Simulation summary

crystal, symmetry, system, functional, remark, result
polar Pca2₁ phase of Hf0.5Zr0.5O2 with 6.25 cat.% Ce, -, "(111) film at -3% biaxial strain, one quasi-random Hf15Zr15Ce2O64 cell, uniform polarization reversal with oxygen crossing the cation planes, through Pbcm", DFT-PBEsol, not checked against measurements, "switching barrier Eb 119.8 meV per formula unit; relative energy of the reversed state (initial state = 0, dopants not redistributed) 9.1 meV per formula unit; half the switched polarization along c 66.5 μC/cm2"
Si2CN4, Aea2, "H on N's site, on the 8b site with 1 C neighbours at a mean 1.21 Å", r2SCAN with HSE06 band edges, such peaks were too low in GaN, "Eem (radiative e⁻ capture, initial charge +2) 2.35 eV"
TaC, Fm-3m, "randomly placed Mo atoms on Ta sites, 2.9 per 100 lattice sites, or 6% of the Ta sites, atoms at rest, averaged over directions", LDA + Kubo-Greenwood on PBEsol geometries, not checked against measurements, ρ0 13.4 micro-ohm cm; ratio of residual resistivity ρ0 to defect content 4.6 μΩ cm per % of sites
dissociative electron capture by WO(OH) in the gas phase giving WO + OH⁻, -, -, B2GP-PLYP-D3(BJ)//ωB97X-D3(BJ), not checked against measurements; a ground state's spin is unsure, thermodynamic threshold energy at 0 K 3.08 eV